Simulation summary

one-shot HSE06 on r2SCAN+rVV10 orbitals and geometries gives a free-standing (001) film of 6 cation layers cut from polar orthorhombic (Pca21) ZrO2 (polar axis c, 1×2 cell, with 2 × (OH⁻ added on the positive face and H⁺ added on the negative face), doped with 2 Dy for Zr and 1 O vacancy per 53 Å² cell, dopants in the outermost cation layer at the polarization's negative face) (remark: not checked against measurements; sensitive to the arrangement of H; the k-mesh can miss a band edge; 4f levels left out) an ionization energy at the positive polar face of 7.42 eV, an IP on the negative side of the polarization of 6.68 eV, an electron affinity (positive polarization face) of 2.37 eV, a depth of the conduction band minimum below the vacuum level of the negative polar face of 1.63 eV and a calculated band gap Eg (counting any surface states) of 5.0 eV.
r2SCAN+rVV10 gives a slab model of the monoclinic ZrO2 (111) surface (P21/c, free-standing, 6 cation layers) (bare, doped with 2 N for O and 1 O vacancy per 49 Å² cell, dopants in the second cation layer) (remark: not checked against measurements; includes a lasting rearrangement of the host; includes a move of the O vacancy to the surface; the k-mesh can miss a band edge) an ionization energy (IE) on the side nearer the dopant atoms of 6.27 eV, an IE (face away from the dopants) of 6.96 eV, a surface electron affinity on the side of the slab closer to the dopants of 2.48 eV, an EEA at the face opposite the dopant side of 3.17 eV and a calculated band gap Eg (counting any surface states) of 3.8 eV.
one-shot HSE06 on r2SCAN+rVV10 orbitals and geometries predicts that a free-standing (110)-cut membrane of rutile-structured SnO2 (P42/mnm) comprising 6 cationic layers (p(2×1), clean surfaces, 2 In on Sn sites plus 1 O vacancy per 43 Å², dopants one cation layer below the surface) (remark: not checked against measurements; the k-mesh can miss a band edge) has an ionization energy (IE) on the side nearer the dopant atoms of 8.61 eV, an IE (face away from the dopants) of 8.64 eV, a surface electron affinity on the side of the slab closer to the dopants of 6.42 eV, an EEA at the face opposite the dopant side of 6.45 eV and a calculated band gap Eg (counting any surface states) of 2.2 eV.
HSE06 on r2SCAN+rVV10 geometries predicts that a free-standing (100) slab of tetragonal (P42/nmc) HfO2 with 8 cation layers (Miller indices refer to a 3.6 × 3.6 × 5.2 Å cell, 1 O per 37 Å² cell on each surface replaced by 2 F each) (remark: not checked against measurements; it may have no barrier to the lower form; only metastable; the k-mesh can miss a band edge) has an energy from the valence band maximum to the vacuum level (average of both surfaces) of 9.05 eV and an average electron affinity (EA) of the top and bottom surfaces of 3.06 eV.
one-shot HSE06 on r2SCAN+rVV10 orbitals and geometries predicts that a freestanding (111)-oriented cubic fluorite CeO2 (Fm-3m) film 5 cation layers thick (biaxially strained by -2%, no adsorbates) (remark: this method missed its lab check; the k-mesh can miss a band edge) has an ionization energy (IE) from the bulk VBM to the mean vacuum level of the two faces of 7.41 eV.
r2SCAN+rVV10 predicts that a substrate-free ZrO2 film with a thickness of 6 cation layers, cut parallel to the (001) plane of the polar Pca21 crystal (Ps ∥ c, 1×2, 2 OH⁻ added on the face the polarization points toward and 2 H⁺ on the opposite face, 1 La for Zr with 1 F for O per 53 Å² cell, dopants in the first cation layer at the face the polarization points toward) (remark: not checked against measurements; sensitive to the arrangement of H; the k-mesh can miss a band edge) has an ionization energy at the positive polar face of 6.79 eV, an IP on the negative side of the polarization of 5.74 eV, an electron affinity (positive polarization face) of 2.75 eV, a depth of the conduction band minimum below the vacuum level of the negative polar face of 1.70 eV and a calculated band gap Eg (counting any surface states) of 4.0 eV.
one-shot HSE06 on r2SCAN+rVV10 orbitals and geometries gives an isolated slab with 5 metal-atom layers built from bulk antipolar Pbca Hf0.5Zr0.5O2 in the (211) orientation (indices defined for lattice constants 10.0, 5.2, 5.1 Å, hafnium and zirconium occupying alternate planes, double-sided adsorption with 3 HF per side in a 90 Å² cell) (remark: this method missed its lab check; sensitive to the arrangement of H; the k-mesh can miss a band edge) a bulk-referenced ionization potential on the side with the higher vacuum level of 8.68 eV and an IE from the bulk valence band edge (lower-E_vac face) of 7.99 eV.